gaseous SiFBr, name: bromofluorosilylene; ωB97M-V//ωB97X-D3(BJ); vertical ionization energy: 10.21 eV; adiabatic ionization energy: 9.88 eV
4H-SiC [P63mc], interstitial B, 4H polytype, charge +1, C3v symmetry, local vibrational mode: the 2nd highest of 2, mostly of atoms other than the defect's B, in a phonon gap; r²SCAN; share of the mode's kinetic energy (on a C 1.74 Å from the defect's B, the highest in share of 3 such): 0.28; share of the mode's kinetic energy (on a C 1.74 Å from the defect's B, the 2nd highest in share of 3 such): 0.26; share of the mode's kinetic energy (on a C 1.74 Å from the defect's B, the 3rd highest in share of 3 such): 0.26; share of the mode's kinetic energy (on a Si 2.21 Å from the defect's B, the highest in share of 3 such): 0.03; share of the mode's kinetic energy (on a Si 2.21 Å from the defect's B, the 2nd highest in share of 3 such): 0.03; share of the mode's kinetic energy (on a Si 2.21 Å from the defect's B, the 3rd highest in share of 3 such): 0.03
underdense amorphous InGaZnO4 of density 5.53 g/cm³, In atom (bonded to 6 O at 2.10 to 2.30 Å), defect-free, quenched sample 4; r²SCAN (remark: such values missed their lab check, which had only other elements; a learned potential made the glass); quadrupole coupling C_Q of ¹¹⁵In: 204 MHz; field-gradient asymmetry η: 0.40
bare TiN(100) surface, (1-ethyl-1,4-cyclohexadiene)(ethylbenzene)ruthenium adsorbed on a full inhibitor layer of butanethiol (bound by BuSH → C4H9S* + ½ H2; 5.6 per nm²), 1.78 nm² cell, gas at 10 Pa; transition-state theory on optB88-vdW//r2SCAN+rVV10 (remark: not checked against measurements; the reference layer relaxed to a lower form; with estimated vibrations); log10 of the equilibrium fractional coverage by the intact molecule, ignoring reactions (250 °C): -9.1